Mo3Fe3C (space group Fd-3m), (100) facet by r2SCAN -> work function 3.9 eV
ThBi (space group Pm-3m), (321) surface by r2SCAN+rVV10 -> work function 3.7 eV
hcp Mg (space group P63/mmc), (10-10) surface by r2SCAN+rVV10 -> work function 3.7 eV [experiment: Mg (P63/mmc): work function = 3.68 eV (polycrystal, photoelectric)]
Ag8GaAl2 (space group P21/m), (115) facet by r2SCAN -> work function 4.5 eV
Cu7Ge (space group P21/m), (100) facet by r2SCAN -> work function 4.5 eV
Ta5GaSn2 (space group I4/mcm), (112) surface by r2SCAN -> work function 4.0 eV
NaCl-type gallium telluride, (100) facet by r2SCAN -> work function 4.7 eV
MgRh2Sb (space group Fm-3m), (331) facet by r2SCAN+rVV10 -> work function 4.0 eV
SrPd5Sn3 (space group Cmcm), (001) surface by RPBE -> work function 3.2 eV
SrRhSi2 (space group P21/m), (102) surface by r2SCAN -> work function 3.4 eV
Ti3ON (space group C2/m), (11-1) facet by r2SCAN -> work function 3.5 eV
Fe5Co2 (space group R-3m), (11-20) facet by r2SCAN -> work function 4.9 eV
pyrite platinum pernitride, (100) facet by r2SCAN+rVV10 -> work function 4.9 eV
Ta2MoC3 (space group Immm), (130) facet by r2SCAN -> work function 3.9 eV
Hf2MoSi2 (space group P4/mbm), (201) facet by r2SCAN -> work function 4.4 eV
Mg2Ag5Ga3 (space group C2/c), (210) facet by r2SCAN -> work function 4.2 eV
Ta5Mo (space group P4/mmm), (110) facet by r2SCAN -> work function 4.8 eV
Y5Si3 (space group P63/mcm), (0001) facet by r2SCAN+rVV10 -> work function 2.4 eV [experiment: Y5Si3 (P63/mcm): work function = 3.5 eV]
HfZr2O (space group Pnna), (103) facet by r2SCAN -> work function 3.6 eV
orthorhombic Ag3Sn, (021) facet by r2SCAN -> work function 4.3 eV
Ni8GeSi7 (space group P-1), (1-10) surface, no spin by r2SCAN -> work function 4.6 eV
Sc2RuAu (space group Fm-3m), (110) facet by r2SCAN+rVV10 -> work function 4.0 eV
LiTh2Si2 (space group P4/mbm), (201) facet by r2SCAN -> work function 3.3 eV
Nb6RhPd (space group Pm-3), (111) facet by r2SCAN -> work function 3.8 eV
Ti6IrZn (space group Pm-3), (100) facet by r2SCAN -> work function 3.8 eV
ZrAu3 (space group Pmmn), (100) facet by r2SCAN+rVV10 -> work function 4.7 eV
Ti3Ge (space group I-4), (100) surface by LDA -> work function 4.1 eV
platinum sesquisulfide (space group R-3m), (0001) facet by r2SCAN+rVV10 -> work function 5.6 eV
HfTi4N4 (space group C2/m), (31-2) facet by r2SCAN+rVV10 -> work function 2.8 eV
Sr2Rh3Cu (space group R-3m), (0001) facet by r2SCAN -> work function 2.3 eV
rhombohedral bismuth, (0001) facet by r2SCAN+D4 -> work function 4.0 eV [experiment: Bi (R-3m): work function = 4.4 eV (average of many determinations)]
Sc3AsTe3 (space group P21/m), (100) facet by r2SCAN+rVV10 -> work function 5.2 eV